Calculated properties

We ran r²SCAN+rVV10//rev-vdW-DF2 on the reaction Ir(EtCp)(chd)* → Ir(chd)* + (EtCp)* on Ir(111) precovered with 5.0 O per nm² (1.61 nm² cell, chd: 1,3-cyclohexadiene) (remark: the same calculation in rev-vdW-DF2 missed its lab check on clean surfaces' barriers; an adsorbed state may be short-lived; DFT didn't follow the whole path) and found that its activation barrier relative to the adsorbed reactant is 0.75 eV.
We ran HISS on interstitial carbon near the 4H-SiC(11-20)/SiO$_2$ interface (6.3 Å into the 4H-SiC from interface 2, bonded to 1 C + 2 Si at charge +2, bonded to 1 C + 3 Si at charge -2, Fermi level at the VBM of 4H-SiC, against graphite) (remark: one site in one model; not checked against measurements) and found that its E$_f$ (q = +2) is 3.73 eV, its E$_f$ (q = +1) is 4.78 eV, its E$_f$ (q = 0) is 6.59 eV, its E$_f$ (q = -1) is 9.47 eV and its E$_f$ (q = -2) is 12.73 eV.
We ran r²SCAN+rVV10//rev-vdW-DF2 on the decomposition CH$_2$NCCH* → CHCN* + CH$_2$* on θ-CuAl$_2$(101) with Al/Cu termination (remark: the same calculation in rev-vdW-DF2 missed its lab check) and found that its activation barrier relative to the adsorbed reactant is 1.07 eV and its E$_{TS}$ − E(gas-phase reactant) is -1.93 eV.
We ran PBEsol ΔSCF on HSE06 geometries on an added F atom (bonded to 1 Si at 1.57 Å; 4.8 Å into the amorphous SiO2 from the interface) at a Si dangling bond (backed by three O) with added F (charge 0; 4.6 Å into the amorphous SiO2 from the interface) in a stack of SiO2 on Si(110) (remark: atoms' shifts narrowly missed their lab check; one small model of the interface) and found that its Si-VBM-referenced F 1s binding energy E$_b$ with single-line calibration to experiment is 686.53 eV.
When gaseous Ni(CO)3(CNMe) (name: tricarbonyl(methyl isocyanide)nickel) is calculated with binary-encounter-Bethe (BEB) theory on G0W0 levels//ωB97X-D3(BJ) (remark: not checked against measurements), the total electron-impact ionization cross section at 8 eV is 0.0746 Å², the total electron-impact ionization cross section at 10 eV is 0.622 Å², the total electron-impact ionization cross section at 12 eV is 1.21 Å², the total electron-impact ionization cross section at 15 eV is 2.29 Å², the total electron-impact ionization cross section at 20 eV is 5.70 Å² and the total electron-impact ionization cross section at 30 eV is 11.6 Å².
When the elementary step CH$_3$OH* → CH$_2$OH* + H* on CH$_2$CHCH$_2$-covered Rh(211) with 2.8 preadsorbed CH$_2$CHCH$_2$ per nm² (1.07 nm² cell) is calculated with RPBE//rev-vdW-DF2 (remark: the reactant is unbound in this method, so this means little), the activation barrier relative to the adsorbed reactant is 0.95 eV.
When Br in an interstitial position in Al (aluminum) (Fm-3m, cubic) (under 1 bar of Br2, if no compound forms) is calculated with r²SCAN (remark: not checked against measurements; the small cell strains the interstitial, raising its energy), the base-10 logarithm of the solid solubility of bromine at 100 °C in atoms per matrix atom is -70.9, the base-10 logarithm of the solid solubility of bromine at 400 °C in atoms per matrix atom is -41.3 and the base-10 logarithm of the solid solubility of bromine at 800 °C in atoms per matrix atom is -27.6.
We ran r²SCAN on an O atom (bonded to 1 In and 3 Zn; 3.03 Å from the defect) at an O vacancy holding one H (charge -1; as H on metal; the missing O was bonded to 4 Zn; nearest metals Zn at 1.8 Å, Zn at 1.9 Å, Zn at 2.1 Å, Zn at 2.1 Å and Ga at 3.5 Å) in amorphous multicomponent oxide with In, Ga and Zn cations in a mole ratio of 5:1:6 (remark: such values missed their lab check; a learned potential made the glass; it may ionize in a larger cell; metals trap two of the electrons, and in HSE06 such forms are almost never as stable as charge +1) and found that its C_Q (e²qQ/h) of ¹⁷O is 1.90 MHz and its η$_Q$ is 0.39.
When an In atom (bonded to 4 O and 1 H; to 4 O without the defect; 1.94 Å from the defect) at interstitial H (charge -1; as H on metal; nearest metals In at 1.8 Å, In at 1.9 Å, In at 2.1 Å, Zn at 3.1 Å and In at 3.4 Å) in amorphous ternary oxide containing indium and zinc in a mole ratio of 5 to 1 is calculated with r²SCAN (remark: not checked against measurements; a learned potential made the glass; the structure isn't a minimum in HSE06; usually not the lowest form at this charge; without the cell's charged background, about 0.2 eV higher per unit of positive charge; with the core hole its sign may differ), the initial-state ΔBE(In 1s) vs. the In mean in the defect-free film is 0.02 eV and the defect-induced initial-state shift in the In 1s binding energy of the same atom is -0.33 eV.
When the reaction Hf(CH3COO)* + 3 Cl* → Hf vacancy + HfCl3(CH3COO)(g) at a top Hf atom (originally bonded to 4 O and 3 Cl) on chlorinated m-HfO$_2$(-111) with 9.2 Cl/nm² (1.31 nm² cell) is calculated with rev-vdW-DF2//r²SCAN+rVV10 (remark: not checked against measurements; includes the strain of a crowded layer; may include a rearrangement of the surface), the desorption energy (E$_{des}$) of the etch product is 1.97 eV.
When an O atom (bonded to 1 In and 2 Ga; 2.83 Å from the defect) at an O vacancy (charge +2; the missing O was bonded to 2 In and 1 Ga; nearest metals Ga at 2.2 Å, In at 2.5 Å, Ga at 2.5 Å, In at 2.9 Å and In at 3.5 Å) in amorphous ternary oxide containing indium and gallium in a mole ratio of 1 to 2 is calculated with r²SCAN (remark: such values missed their lab check; a learned potential made the glass; the sign means little, as η is near 1), the C_Q (e²qQ/h) of ¹⁷O is -4.45 MHz and the η$_Q$ is 0.90.
When an O atom (bonded to 2 Ga and 1 Zn at 1.82 to 1.95 Å) in amorphous ternary oxide containing gallium and zinc in a mole ratio of 2 to 1 (defect-free, quenched sample 3) is calculated with HSE06 on r²SCAN geometries (remark: such values missed their lab check; a learned potential made the glass), the C_Q (e²qQ/h) of ¹⁷O is 5.08 MHz.